First-principles data

We ran DFT-PBEsol on randomly placed Hf atoms on Al sites in CuAl2 (space group I4/mcm) (2.9 per 100 lattice sites, or 4% of the Al sites) (remark: many defects may have changed form on relaxing) and found that its shortest Hf–Hf distance is 3.52 Å, its d_min(Hf–Cu) is 2.64 Å, its d_min(Hf–Al) is 2.73 Å, its shortest Cu–Cu distance is 2.37 Å, its d_min(Cu–Al) is 2.45 Å and its shortest Al–Al distance is 2.62 Å.